Computed values

Q: What does r2SCAN give for Bi(TeO3)F (Pca21, No. 29) (remark: signs depend on the cell's orientation)?
A: The ionic Pockels tensor component r13^ion is -11.7 pm/V, the ionic Pockels tensor component r23^ion is 6.10 pm/V, the ionic Pockels tensor component r33^ion is 6.62 pm/V, the ionic Pockels tensor component r51^ion is -2.74 pm/V and the ionic Pockels tensor component r42^ion is -1.33 pm/V.

Task: estimate the r2SCAN result for Ca4Al6CrO16 (I-4) (remark: signs depend on the cell's orientation).
Answer: ionic Pockels tensor component r41^ion 0.94 pm/V, ionic Pockels tensor component r63^ion 0.56 pm/V, ionic Pockels tensor component r51^ion 0.11 pm/V and ionic Pockels tensor component r13^ion 0.16 pm/V

Task: estimate the r2SCAN and r2SCAN+rVV10 result for LiGa(NH2)4 (P21, No. 4) (remark: signs depend on the cell's orientation).
Answer: ionic Pockels tensor component r22^ion -0.98 pm/V, ionic Pockels tensor component r61^ion -0.52 pm/V, ionic Pockels tensor component r52^ion 0.56 pm/V, ionic Pockels tensor component r32^ion -0.29 pm/V, ionic Pockels tensor component r43^ion 0.19 pm/V and ionic Pockels tensor component r41^ion 0.16 pm/V

Q: What does r2SCAN and r2SCAN+rVV10 give for TeSe5 (C2, No. 5) (remark: signs depend on the cell's orientation)?
A: The ionic Pockels tensor component r22^ion is -6.95 pm/V, the ionic Pockels tensor component r61^ion is 1.44 pm/V, the ionic Pockels tensor component r12^ion is 0.77 pm/V, the ionic Pockels tensor component r63^ion is 1.30 pm/V, the ionic Pockels tensor component r32^ion is -1.04 pm/V and the ionic Pockels tensor component r43^ion is -0.85 pm/V.